Computed values

r²SCAN+D3(BJ)-ATM predicts that AsBrSe (P21/m) has a lowest q = 0 optical phonon frequency ν_opt (minus sign if imaginary) of 42.42 1/cm, an average ε_∞ of 9.054 and a long-wavelength index of refraction (isotropic average) of 3.009.
EAM (force field) gives PdAg (P-6m2) a lowest q = 0 optical phonon frequency ν_opt (minus sign if imaginary) of 74.22 1/cm.
PBEsol gives CdMgSr10 (I4/mmm) (on the lattice of Ca10MgCd) a lowest q = 0 optical phonon frequency ν_opt (minus sign if imaginary) of 43.23 1/cm.
PBEsol predicts that InAl4As4Sb (R3m) (on the lattice of InAl4P4Sb) has a lowest q = 0 optical phonon frequency ν_opt (minus sign if imaginary) of 25.47 1/cm.
r2SCAN gives Au2CaGa2Sc (P-3m1) a lowest q = 0 optical phonon frequency ν_opt (minus sign if imaginary) of 65.73 1/cm.
r2SCAN predicts that AlAuS2 (C2/c) has a lowest q = 0 optical phonon frequency ν_opt (minus sign if imaginary) of 55.56 1/cm, an average ε_∞ of 7.694 and a long-wavelength index of refraction (isotropic average) of 2.774.
PBEsol predicts that Al2As3Ga2P (Pmm2) has a lowest q = 0 optical phonon frequency ν_opt (minus sign if imaginary) of 73.69 1/cm, a lattice thermal conductivity at 300 K, averaged over x, y and z of 26.80 W/(m·K) and an average κ_L at 300 K (isotopically pure) of 27.18 W/(m·K).
vdW-DF3-opt1 gives alpha-platinum dioxide (P-3m1) a lowest q = 0 optical phonon frequency ν_opt (minus sign if imaginary) of 503.1 1/cm.
PBEsol predicts that HgK2SnTe4 (I-42m) (on the lattice of Rb2HgSnTe4) has a lowest q = 0 optical phonon frequency ν_opt (minus sign if imaginary) of 29.12 1/cm.
r2SCAN gives Be2Si2Bi3Sb (C2) a lowest q = 0 optical phonon frequency ν_opt (minus sign if imaginary) of 60.58 1/cm.
Stillinger-Weber (force field) gives Cd3ZnTe4 (Pmm2) a lowest q = 0 optical phonon frequency ν_opt (minus sign if imaginary) of 53.10 1/cm.
HISS predicts that RuPtGaAl (F-43m) has a lowest q = 0 optical phonon frequency ν_opt (minus sign if imaginary) of 176.3 1/cm.
PBEsol gives AuInNi2 (P4/mmm) a lowest q = 0 optical phonon frequency ν_opt (minus sign if imaginary) of 102.0 1/cm, a phonon-induced electrical resistivity parallel to the basal plane at 300 K of 13.08 uOhm cm, a phonon resistivity ρ_ph parallel to c at T = 300 K of 8.352 uOhm cm, a λ_ep of 0.112 and a conduction-electron mean free path at 300 K of 20.18 nm.
PBEsol predicts that YRuCu (Imma) (+2% biaxial strain in the (001) plane) has a lowest q = 0 optical phonon frequency ν_opt (minus sign if imaginary) of 113.1 1/cm.
r2SCAN predicts that antifluorite dimagnesium carbide (+1.5% biaxial strain in the (110) plane) has a lowest q = 0 optical phonon frequency ν_opt (minus sign if imaginary) of 361.0 1/cm, an average ε_∞ of 7.945 and a long-wavelength index of refraction (isotropic average) of 2.819.
r2SCAN gives CGe2Si2Zr (Imm2) (+1.5% biaxial strain in the (100) plane) a lowest q = 0 optical phonon frequency ν_opt (minus sign if imaginary) of 58.13 1/cm.
r2SCAN predicts that RhTi (P2/m) has a lowest q = 0 optical phonon frequency ν_opt (minus sign if imaginary) of 102.9 1/cm.
HSE06 predicts that S2SeTe2Zn5 (R3m) (+1.5% uniaxial strain along [1-100], other dimensions held) has a lowest q = 0 optical phonon frequency ν_opt (minus sign if imaginary) of 35.25 1/cm.
HSEsol predicts that Br4Cu2LiNa (I222) (remark: doubtful: it relaxed to a cell whose proportions differ from the given one's by over 8%) has a lowest q = 0 optical phonon frequency ν_opt (minus sign if imaginary) of 16.93 1/cm.
HSE06 gives AsLa2N (P4/mmm) a lowest q = 0 optical phonon frequency ν_opt (minus sign if imaginary) of -220.2 1/cm.
r2SCAN predicts that 8H-zinc sulfide (-3.6% biaxial strain in the (10-10) plane) has a lowest q = 0 optical phonon frequency ν_opt (minus sign if imaginary) of 31.48 1/cm.
PBEsol predicts that anatase-type ZrO2 (I41/amd) (+1.2% biaxial strain in the (110) plane) has a lowest q = 0 optical phonon frequency ν_opt (minus sign if imaginary) of 112.5 1/cm, a lattice thermal conductivity at 300 K, averaged over x, y and z of 12.98 W/(m·K), a lattice thermal conductivity perpendicular to the c axis at 300 K of 15.50 W/(m·K), a κ_L along the c axis at 300 K of 7.951 W/(m·K) and an average κ_L at 300 K (isotopically pure) of 13.11 W/(m·K). In the lab, unstrained ZrO2 (phase not stated) shows a thermal conductivity of 2 W/(m K) (ceramic, stabilised), a thermal conductivity of 2.1 W/(m K) (ceramic, 298 K) and a thermal conductivity of 1.98 W/(m K) (ceramic).
PBEsol predicts that TaWGeSi3 (P4mm) has a lowest q = 0 optical phonon frequency ν_opt (minus sign if imaginary) of 136.5 1/cm.
PET-OMAD-S (machine-learned potential) gives Mg2Zn3Al (R-3m) a lowest q = 0 optical phonon frequency ν_opt (minus sign if imaginary) of 59.08 1/cm.